Q: What does r2SCAN give for As2CaO6 (R3)?
A: The volume per atom is 12.3 Å3/atom.

Q: What does r2SCAN give for Cu2IrO5 (Cmmm)?
A: The volume per atom is 12.7 Å3/atom.

Q: What does r2SCAN give for AgAuSe (Cmme)?
A: The volume per atom is 22.9 Å3/atom.

Q: What does r2SCAN+rVV10 give for Sc2SnO4 (P21/c)?
A: The volume per atom is 14.2 Å3/atom.

Q: What does r2SCAN give for MnSi2Ta (P21/m) (NM calculation)?
A: The volume per atom is 14.2 Å3/atom.

Q: What does r2SCAN give for La2Th4O11 (Cm)?
A: The volume per atom is 16.0 Å3/atom.

Q: What does r2SCAN+U give for Sr2Cu3FeO5 (Cmcm)?
A: The volume per atom is 15.5 Å3/atom.

Q: What does r2SCAN+U give for AgCoO8Se2 (C2/m)?
A: The volume per atom is 13.3 Å3/atom.